Computed values

| Compound | Space group | System | Functional | Remark | Result |
|---|---|---|---|---|---|
| the gas-phase reaction Zr(MeCp)2Me(OMe) → Zr(MeCp)2Me + OMe | - | - | a collision-limit estimate on PBE0-D3(BJ) | not checked against measurements | common logarithm of an upper bound on the high-pressure-limit rate constant in s⁻¹ at 200 °C -24.9; common logarithm of an upper bound on the high-pressure-limit rate constant in s⁻¹ at 300 °C -17.2; common logarithm of an upper bound on the high-pressure-limit rate constant in s⁻¹ at 400 °C -11.7 |
| Lu3Cu4Si4 | Immm | r2SCAN structure, axes a < b < c | LAK + Boltzmann transport with a constant mean free path | not checked against measurements | transverse orbital magnetoresistance Δρ/ρ at Bλ = 100 T nm (averaged over three axes) 1.4 %; transverse orbital magnetoresistance Δρ/ρ at Bλ = 1000 T nm (averaged over three axes) 36 %; orbital contribution to the longitudinal magnetoresistance at Bλ = 100 T nm, averaged over x, y and z 0.44 %; orbital contribution to the longitudinal magnetoresistance at Bλ = 1000 T nm, averaged over x, y and z 6.9 % |
| bcc Mo(110) / C11b MoSi2(110) junction | - | listed from the bottom up, matched at 10:4 surface cells, strained by up to 0.7%, each crystal's close-packed rows turned from the last one's by 4° | r2SCAN | an idealized interface | Bader charge per area on the lower Mo (positive = electron loss) 1.7 e/nm²; net charge per unit area of the upper MoSi2 from Bader analysis -1.7 e/nm² |
| Al | Fm-3m | Y on Al's site at the 1/2⟨110⟩ 60° dislocation, Burgers vector 1/2⟨110⟩, line along ⟨110⟩, glide plane (111), one defect per 8.5 Å of line | r2SCAN on PBEsol geometries | this method missed its lab check | binding energy to the dislocation (positive = attractive) 0.97 eV |
| H/Ru(0001) (1 ML, fcc hollow) | - | O atom (in HO4Ru; bonded to H and Ru) of reacted RuO4 (turned into HO4Ru (with H from the slab, on Ru)), coverage 0.99 per nm² | r2SCAN ΔSCF on r2SCAN+rVV10 geometries | not checked against measurements; other products may be lower | ΔBE(O 1s) vs. O bonded to Ru in RuO4(g) (adsorbate-free surface work function Φ added) -3.71 eV; initial-state term of ΔEB(O 1s) relative to O attached to Ru in RuO4 gas, after adding the work function Φ of the adsorbate-free surface -1.84 eV; final-state contribution to the O 1s core-level shift relative to O bonded to Ru in gas-phase RuO4, with the work function of the adsorbate-free surface added -1.87 eV |
| gaseous CoI | - | name: cobalt monoiodide | PBE0-D3(BJ)//ωB97X-D3(BJ) | not checked against measurements; probably a little low, as the bonds to iodine come out too short | vertical electron affinity 1.45 eV |
| Ni | - | substitutional platinum adjacent to a vacancy, in the lowest form on its migration path | PBEsol | - | local magnetic moment on the solute atom 0.3 μ_B; change in total magnetic moment due to the defect -0.6 μ_B |
| gas-phase reaction SnMe3(NHEt) → SnHMe3 + HN=CHMe | - | - | transition-state theory on ωB97M(2)//PBE0-D3(BJ) | not checked against measurements | lg(k∞/s⁻¹) at T = 200 °C -14.7; lg(k∞/s⁻¹) at T = 300 °C -9.9; lg(k∞/s⁻¹) at T = 400 °C -6.4 |
| gaseous MoCp2Cl2⁺ | - | doublet, cation of: dichlorobis(cyclopentadienyl)molybdenum | ωB97X-D3(BJ) | - | ZPE 4.812 eV |
| free-standing Hf0.5Zr0.5O2 slab (parent phase: tetragonal P42/nmc, orientation: (001), cation layers: 6) | - | indexed on a 3.6 × 3.6 × 5.2 Å cell, Hf and Zr in alternate planes, 2×1 cell, bare | one-shot HSE06 on r2SCAN+rVV10 orbitals and geometries | not checked against measurements; it may have no barrier to the lower form; only metastable; the k-mesh can miss a band edge | mean IE of the two faces 8.39 eV; mean of the top- and bottom-surface EAs 3.08 eV; calculated energy gap (counting any surface states) 5.31 eV |
| gas-phase dissociative ionization e⁻ + Ti(OMe)4(OH2) → Ti(OMe)4⁺ + H2O + 2 e⁻ | - | - | r2SCAN-D4//ωB97X-D3(BJ) | not checked against measurements | thermodynamic threshold (T = 0 K) 8.91 eV |
| gas-phase dissociation Bi(vinyl)⁻ → Bi + C2H3⁻ | - | - | ωB97M-V//ωB97X-D3(BJ) | not checked against measurements | E_diss at 0 K 2.68 eV |
| bare (0001) surface of α-Al2O3 | - | surface O atom (bonded to Al, and to Si of the adsorbate; 1.0 Å above the adsorbate-free surface's top heavy atom) beside reacted SiHCl3 (split into Cl2HSi (on Al and O) and Cl (on Al)), coverage 0.73 per nm² | HSE06 ΔSCF on r2SCAN+rVV10 geometries | its lab check passed, but had no case like this; other products may be lower | oxygen 1s ionisation energy referred to the adsorbate-free surface's vacuum level after calibration against a single measured line 536.74 eV; O 1s BE shift from the substrate signal 1.50 eV |
| bare Cu(111) | - | reaction Ru(tmm)(CO)3 → Ru(CO)3* + tmm* (Ru(tmm)(CO)3 = tricarbonyl(trimethylenemethane)ruthenium) at a full inhibitor layer of butylphosphonic acid (bound by BuPO3H2 → PC4H10O3* + ½ H2; 5.4 per nm²), 1.48 nm² cell, gas at 10 Pa | transition-state theory on rev-vdW-DF2//r2SCAN+rVV10 | not checked against measurements; a surface atom is drawn up, over an unknown barrier; from a constrained structure, not a true saddle; its electronic state is in doubt; the final products' energy is unknown; with estimated vibrations | log10 of the site-normalized net reaction rate in s⁻¹ at 150 °C, with competing channels neglected -35.3; log10 of the site-normalized net reaction rate in s⁻¹ at 250 °C, with competing channels neglected -28.7; log10 of the site-normalized net reaction rate in s⁻¹ at 350 °C, with competing channels neglected -24.1 |
| a-HfO2 slab with 6.7 surface OH per nm² | - | reaction O-H* + Hf(MeCp)2Me(OMe) → O-Hf(MeCp)2Me* + MeOH (Hf(MeCp)2Me(OMe) = methoxo(methyl)bis(methylcyclopentadienyl)hafnium) at a full inhibitor layer of trimethoxy(propyl)silane (bound by Si(nPr)(OMe)3 + H* → SiC5H13O2* + CH4O; 2.5 per nm²), 1.19 nm² cell, gas at 10 Pa | transition-state theory on HSE06-D3(BJ)//r2SCAN+rVV10 | not checked against measurements; a structure isn't fully relaxed; from a constrained structure, not a true saddle; one patch of a glass that a learned potential made; with estimated vibrations | log10 of the surface reaction rate constant relative to the adsorbed state, k in s⁻¹, T = 250 °C -34.3 |
| gas-phase negative ion formation via e⁻ + MoI5 → MoI4⁻ + I | - | - | PBE0-D3(BJ)//ωB97X-D3(BJ) | not checked against measurements | thermodynamic threshold (T = 0 K) -2.24 eV |